{"formula": "post-reaction complex in the gas-phase reaction of RuO4 with Si(NH2)3 to give RuO3 and Si(O)(NH2)3", "case": "doublet; second reactant: a molecular model of a K centre, which is a threefold Si with an unpaired electron; surface modeled: silicon nitride", "xc": "PW6B95-D3(BJ)//ωB97X-D3(BJ)", "remark": "not checked against measurements", "H − H(separated reactants) at 298 K [kJ/mol]": -393.1}
{"formula": "the reaction Al(N(CH3)2)3* + TiCl4* → Al(N(CH3)2)3Cl* + TiCl3* on Al-terminated Al3Ti(110)", "xc": "harmonic transition-state theory on r2SCAN+rVV10//rev-vdW-DF2", "remark": "the same calculation in rev-vdW-DF2 missed its lab check on barriers; may include the slab's own magnetism", "log₁₀(k_−1/s⁻¹), reverse step, per site with θ = 1 for each reacting adsorbate, T = 300 °C": 6.0}
{"formula": "aqueous cleavage of the Si-C bond of Si(OH)3-C≡CH (a cluster model of a low-k film, as made or after a plasma) by water", "case": "pure water, 3 explicit water molecules added, via the associative pathway", "xc": "r2SCAN-D4/SMD//B3LYP-D4", "remark": "this method missed its lab check; the change with temperature is unreliable", "base-10 logarithm of the per-bond Eyring rate (s⁻¹) in neat water at 80 °C": -3.2, "base-10 logarithm of the per-bond Eyring rate (s⁻¹) in neat water at 160 °C": -1.9}
{"formula": "amorphous In-Ga-Zn oxide (In:Ga:Zn = 3:2:1)", "case": "O atom (bonded to 3 In and 1 Ga at 1.94 to 2.36 Å), defect-free, quenched sample 2", "xc": "DFT (r2SCAN)", "remark": "such values missed their lab check; a learned potential made the glass", "¹⁷O quadrupole coupling C_Q (eQV_zz/h) [MHz]": 3.33, "η_Q": 0.47}
{"formula": "gas-phase ion-pair formation e⁻ + InMe3(OMe2) → InMe3⁻ + Me2O⁺ + e⁻", "xc": "B2GP-PLYP-D3(BJ)//ωB97X-D3(BJ)", "remark": "not checked against measurements", "thermodynamic energy threshold E_thr at 0 K [eV]": 10.18}
{"formula": "Sc,F-codoped t-ZrO2 (P42/nmc) with 6.25% Sc on the cation sublattice and 3.12% F on the anion sublattice", "case": "fully relaxed, single Zr30Sc2O62F2 SQS", "xc": "HSE06 on r2SCAN+rVV10 geometries", "remark": "not checked against measurements", "HOMO energy relative to the polar Pca2_1 phase, anion-aligned [eV]": -0.16, "CBO with respect to the polar Pca21 phase, aligned at the anions [eV]": 0.02}
{"formula": "a-Si:H supercell of composition H12Si108 (hydrogen atomic fraction 10%)", "case": "reaction Si-Si + H2 → Si-H + H-Si of one molecule with one Si-Si bond, scission of a representative 2.44 Å Si–Si bond, attacked end attached to 4 Si, leaving end to 4 Si at 99°, 107° and 132° relative to the scissile bond", "xc": "r2SCAN+rVV10", "remark": "barely checked against measurements; a learned potential made the glass; other bonds change too; some cells of the glass have a lower form; probably about 0.2 eV too low, to judge by coupled cluster on molecules; the highest of 4 saddles", "energy of the transition state with respect to the separated reactants (free molecule and glass) [eV]": 2.35}
{"formula": "NiAl(110) with 1.1 Cl per nm² on its terrace", "case": "etch step *NiCl + *Cl → NiCl2(g) (the Ni is an adatom, and takes Cl from the terrace), 0.92 nm² cell", "xc": "r2SCAN+rVV10", "remark": "not checked against measurements; a structure isn't fully relaxed", "surface reaction energy before product desorption [eV]": 0.05}
{"formula": "non-crystalline In-Zn oxide of metal composition In:Zn = 1:2", "case": "O atom (bonded to 2 In and 2 Zn; 2.92 Å from the defect) at interstitial H (charge -1; as H on metal; nearest metals Zn at 1.6 Å, In at 1.9 Å, Zn at 2.7 Å, Zn at 2.8 Å and Zn at 2.8 Å)", "xc": "LAK on r2SCAN geometries", "remark": "such values missed their lab check; a learned potential made the glass; the structure isn't a minimum in HSE06; usually not the lowest form at this charge", "¹⁷O quadrupole coupling C_Q (eQV_zz/h) [MHz]": 1.57}
{"formula": "[In(H2O)6]^3+ + C2O4^2- = [In(C2O4)(H2O)4]^+ + 2 H2O (aqueous)", "case": "ligand, in any protonation state: oxalate", "xc": "DLPNO-CCSD(T)/CBS//B3LYP-D4 plus ωB97M-V/SMD solvation with no outer waters", "remark": "the same calculation in ωB97M-V/SMD missed its lab check; the method's mean absolute error on like measurements is 9.5 log units", "log10 of the complex formation constant at 25 °C": 23.5}
{"formula": "adlayer of hfac on Ir(211)", "case": "1.82 nm² cell, hfac: hexafluoroacetylacetonate", "xc": "RPBE//rev-vdW-DF2", "remark": "not checked against measurements; a forced packing, past saturation", "E_form per adsorbate (average), coverage 3.3 nm⁻², gas-phase references H2O, CH4, HF and H2 [eV]": 12.24, "E_form per adsorbate (average), coverage 3.8 nm⁻², gas-phase references H2O, CH4, HF and H2 [eV]": 13.09}
{"formula": "clean (100)-oriented tungsten surface", "case": "one impact of a neutral 8 eV He atom, θ = 0° from the surface normal, impact parameter b = 0.53 Å (W, top layer) and 1.73 Å (W, depth 1.5 Å), T_slab = 0 K, depth = 0 at the topmost host atom, negative above", "xc": "r2SCAN molecular dynamics", "remark": "one trajectory, not a mean", "E_kin of the projectile at 0.7 fs [eV]": 7.97, "E_kin of the projectile at 4 fs [eV]": 7.91, "E_kin of the projectile at 7.3 fs [eV]": 7.76, "E_kin of the projectile at 10.7 fs [eV]": 6.65, "E_kin of the projectile at 13.8 fs [eV]": 1.13, "E_kin of the projectile at 16.5 fs [eV]": 4.70}